[HISS] a-Ga2O3 with interstitial H, Δμ = 0 relative to ½H2, EF = CBM, sample 7 with 180 atoms (remark: a learned potential made the glass; not checked against measurements; includes a lasting rearrangement of the glass): defect formation energy at the lowest-energy site (q = -1, OH beside two trapped electrons) = -0.85 eV
[r2SCAN + harmonic transition-state theory] tetragonal AlTi (space group P4/mmm), F hopping between interstitial positions, fastest direction: [001] (remark: not checked against measurements; run without spin, though r2SCAN would give the crystal moments): log₁₀[D(100 °C)/(m² s⁻¹)] = -15.3, log₁₀[D(400 °C)/(m² s⁻¹)] = -11.1, log₁₀[D(800 °C)/(m² s⁻¹)] = -9.2, effective activation energy of diffusivity, −kB d(ln D)/d(1/T), at 400 °C = 0.69 eV, log10 of the diffusion pre-exponential factor D0 (m²/s) at 400 °C = -6.0